Computed values

freestanding Hf₀.₅Zr₀.₅O₂ membrane with (110) faces and 5 cation layers, derived from the polar oIII polymorph (Pca2_1), Ps along c, interleaved Hf and Zr atomic layers, nothing adsorbed by one-shot HSE06 on r2SCAN+rVV10 orbitals and geometries (remark: not checked against measurements) → γ_surf (mean of both faces) 1.69 J/m2, energy difference E − Em (m: bulk monoclinic P21/c phase) 844.7 meV per cation, ΔE_bulk of the parent phase relative to the m-phase (P21/c) 66.7 meV per cation
free-standing brookite TiO₂ nanosheet with (210) faces and 2 cation layers, Miller indices referred to a 9.2 × 5.4 × 5.1 Å cell, clean surface by r2SCAN on r2SCAN+rVV10 geometries (remark: not checked against measurements) → γ_surf (mean of both faces) 0.79 J/m2, vacuum-level difference ΔE_vac between the two sides (absolute value) 0.00 eV